rhodochrosite (manganese(II) carbonate), -0.5% [11-20] uniaxial strain by PBE+U => largest spin moment on one atom 4.662 μB; vs experimental value: unstrained MnCO3 (calcite, R-3c): ordered moment = 5 μB (for Mn)
V4AlC3 MAX phase in P63/mmc by DFT-PBE => largest spin moment on one atom 0.000 μB
Li2LaNdO4 in I-4m2 by DFT-PBEsol => largest spin moment on one atom 2.822 μB
Fe2NiAs2O8 in P2_1/c by DFT (r2SCAN) => largest spin moment on one atom 3.650 μB
MgTlVO4 in Pnma by DFT (r2SCAN) => largest spin moment on one atom 0.000 μB
Li3MoF6 in Fm-3m, at 15 GPa by WC => largest spin moment on one atom 2.375 μB
chromium trifluoride (CrF3) in R-3c, FM ordering by PBEsol+U => largest spin moment on one atom 2.889 μB; vs experimental value: CrF3 (rhombohedral VF3 type, R-3c): ordered moment = 3 μB (for Cr, neutron diffraction)
CuMn4O8 in R-3m, with the lattice vectors of LiMn4O8 by DFT-PBEsol => largest spin moment on one atom 2.737 μB
HfMo2ReS8 in P3m1 by DFT-PBE (remark: doubtful: the smearing may have much effect on the result) => largest spin moment on one atom 0.002 μB
NiO8I2, sheet by DFT-PBEsol => largest spin moment on one atom 1.426 μB
Ta7Fe6B2C6 in P6/m by DFT-PBE => largest spin moment on one atom 0.780 μB
KLaCrO3 in C2, +2.4% biaxial strain in the (001) plane by DFT (r2SCAN) => largest spin moment on one atom 2.675 μB
Cs2LiCrF6 in P-3m1 by DFT (r2SCAN) => largest spin moment on one atom 2.860 μB
Ca2FeTaO6 in I4/m by RPBE (remark: not the ground state) => largest spin moment on one atom 3.996 μB
Sc2BiFeO6 in Cm, +2% biaxial strain in the (001) plane, other dimensions held by DFT-PBEsol => largest spin moment on one atom 3.834 μB, energy relative to the unstrained cell 4.360 meV/atom, mean in-plane stress, positive in tension 2.362 GPa
aragonite-type neodymium orthoborate, at 3 GPa by DFT-PBEsol => largest spin moment on one atom 2.829 μB
Mn2PbSn2O8 in C2 by DFT (r2SCAN) => largest spin moment on one atom 1.810 μB
Pr2ZnTiO6 in Fm-3m by DFT-PBEsol => largest spin moment on one atom 1.971 μB
CoSbO4 in I-4m2, (100) in-plane biaxial strain of +1.6%, no out-of-plane cell relaxation by DFT-PBE (remark: doubtful) => largest spin moment on one atom 0.951 μB
Cu2SeSO8 in Amm2 by hybrid DFT (HSE06) => largest spin moment on one atom 0.816 μB
Sc2Cr2O7 in I4_1/amd by DFT (r2SCAN) => largest spin moment on one atom 2.070 μB
Gd2AsP5 in C2/m by PBE+U => largest spin moment on one atom 6.910 μB
MoSn3S8 in R-3m, -1.2% equibiaxial strain in (11-20) by r2SCAN+rVV10 => largest spin moment on one atom 1.569 μB
NiVSbO6 in Cc by r2SCAN+rVV10 (remark: not the ground state) => largest spin moment on one atom 1.585 μB